crystal, system, functional, remark, decadic logarithm of the reactive sticking coefficient at 300 °C in the absence of blocking by the layer
"loss of one O atom from adsorbed HCOOH to the Mo(110) surface, leaving CHOH* and O*, at a bromine precoverage of 5.3 atoms per nm²", slab area 1.12 × 10⁻¹⁴ cm² per cell, harmonic transition-state theory on optB88-vdW//rev-vdW-DF2, "the same calculation in rev-vdW-DF2 missed its lab check on clean surfaces' barriers; the barrier may be too high, as the path starts above the reactants' lowest state; any barrier to entering the layer is left out", 0.0
surface reaction HCN(a) → CH(a) + N(a) on Ru(0001) at a pre-existing CH coverage of 9.8 nm⁻², slab area 1.02 × 10⁻¹⁴ cm² per cell, harmonic transition-state theory on rev-vdW-DF2, this method missed its lab check on clean surfaces' barriers; any barrier to entering the layer is left out, 0.0